Crystal  Space group  Method  Result
rhombohedral BiIn₄SnS₈  R3m, rhombohedral  r2SCAN+rVV10  occupation n_5s per Sn atom 1.8; occupied Sn 5s band center relative to the Fermi level -6.16 eV; occupation n_5p per Sn atom 1.7; occupation n_3p per S atom 4.6; occupied S 3p band center relative to the Fermi level -3.93 eV
orthorhombic Ca₂Rh₃Sn₅  Cmc2₁, orthorhombic  r2SCAN  occupation n_4d per Rh atom 8.6; occupied Rh 4d band center relative to the Fermi level -2.33 eV; occupation n_5s per Sn atom 1.5; occupied Sn 5s band center relative to the Fermi level -7.52 eV; occupation n_5p per Sn atom 2.8; occupied Sn 5p band center relative to the Fermi level -3.02 eV
tetragonal Ca₂TaIr₄Ge₃  P4̄m2, tetragonal  r2SCAN  occupation n_5d per Ta atom 3.9; occupied Ta 5d band center relative to the Fermi level -3.31 eV; occupation n_5d per Ir atom 8.2; occupied Ir 5d band center relative to the Fermi level -3.25 eV; occupation n_4s per Ge atom 1.4; occupied Ge 4s band center relative to the Fermi level -9.74 eV
orthorhombic CrVW₂O₈  Cmmm, orthorhombic  r2SCAN+U  occupation n_2p per O atom 4.9; occupied O 2p band center relative to the valence band maximum -4.69 eV
MnNi3Al4  Pmmm  r2SCAN  occupation n_3d per Mn atom 5.9; occupied Mn 3d band center relative to the Fermi level -2.54 eV; occupation n_3d per Ni atom 9.0; occupied Ni 3d band center relative to the Fermi level -2.37 eV; occupation n_3p per Al atom 2.4; occupied Al 3p band center relative to the Fermi level -4.42 eV
La2Pt4InSb3  P-4m2  r2SCAN  occupation n_5d per La atom 2.1; occupied La 5d band center relative to the Fermi level -2.58 eV; occupation n_4f per La atom 0.2; occupied La 4f band center relative to the Fermi level -1.87 eV; occupation n_5d per Pt atom 9.1; occupied Pt 5d band center relative to the Fermi level -3.64 eV
monoclinic Pt₂AgGe₄  C2/m, monoclinic  r2SCAN  occupation n_5d per Pt atom 8.9; occupied Pt 5d band center relative to the Fermi level -4.37 eV; occupation n_4d per Ag atom 9.8; occupied Ag 4d band center relative to the Fermi level -4.90 eV; occupation n_4s per Ge atom 1.6; occupied Ge 4s band center relative to the Fermi level -8.60 eV
cubic Sc₄NiGa₁₂  Im3̄m, cubic  r2SCAN  occupation n_3d per Sc atom 2.0; occupied Sc 3d band center relative to the Fermi level -2.38 eV; occupation n_3d per Ni atom 8.9; occupied Ni 3d band center relative to the Fermi level -2.70 eV; occupation n_4s per Ga atom 1.1; occupied Ga 4s band center relative to the Fermi level -6.73 eV
orthorhombic EuTiN₂  Pmmn, orthorhombic  r2SCAN  occupation n_5d per Eu atom 1.1; occupied Eu 5d band center relative to the Fermi level -3.50 eV; occupation n_4f per Eu atom 6.8; occupied Eu 4f band center relative to the Fermi level -0.34 eV; occupation n_3d per Ti atom 2.3; occupied Ti 3d band center relative to the Fermi level -4.39 eV
orthorhombic Y₅ScIn₆  Immm, orthorhombic  r2SCAN  occupation n_5p per In atom 2.2; occupied In 5p band center relative to the Fermi level -2.37 eV
trigonal BaMgPd₂Ga₂  P3̄m1, trigonal  r2SCAN  occupation n_5p per Ba atom 5.9; occupied Ba 5p band center relative to the Fermi level -13.76 eV; occupation n_4d per Pd atom 9.4; occupied Pd 4d band center relative to the Fermi level -3.29 eV; occupation n_4s per Ga atom 1.5; occupied Ga 4s band center relative to the Fermi level -6.13 eV
orthorhombic La₂Ag₅Ga₃  Ibam, orthorhombic  r2SCAN  occupation n_5d per La atom 2.1; occupied La 5d band center relative to the Fermi level -2.09 eV; occupation n_4f per La atom 0.1; occupied La 4f band center relative to the Fermi level -1.56 eV; occupation n_4d per Ag atom 9.7; occupied Ag 4d band center relative to the Fermi level -5.11 eV
MgHf2Au2  P4/mbm  r2SCAN  occupation n_5d per Hf atom 3.2; occupied Hf 5d band center relative to the Fermi level -2.51 eV; occupation n_5d per Au atom 9.4; occupied Au 5d band center relative to the Fermi level -5.82 eV
Ce2CoGa9Ge2  P4/nmm  r2SCAN  occupation n_4p per Ge atom 2.5; occupied Ge 4p band center relative to the Fermi level -3.05 eV
monoclinic Y₄CoPd  C2/c, monoclinic  r2SCAN  occupation n_4d per Y atom 2.0; occupied Y 4d band center relative to the Fermi level -1.63 eV; occupation n_3d per Co atom 7.9; occupied Co 3d band center relative to the Fermi level -1.94 eV; occupation n_4d per Pd atom 9.3; occupied Pd 4d band center relative to the Fermi level -3.56 eV
monoclinic NiRe₂O₈  C2/m, monoclinic  r2SCAN+U+rVV10  occupation n_3d per Ni atom 8.1; occupied Ni 3d band center relative to the valence band maximum -2.09 eV; occupation n_5d per Re atom 3.9; occupied Re 5d band center relative to the valence band maximum -4.66 eV; occupation n_2p per O atom 4.7; occupied O 2p band center relative to the valence band maximum -2.52 eV